compound, space group, system, functional, density of states within about 0.4 eV of the Fermi level [states/eV per atom], spin polarisation near the Fermi level [%], net spin moment of the cell [μB], largest spin moment on one atom [μB]
MnCo₂CuN, "P2/m, monoclinic", "Cd replacing Cu, 1 out of 6", r²SCAN+rVV10, 0.542, -52.61, 39.01, 3.251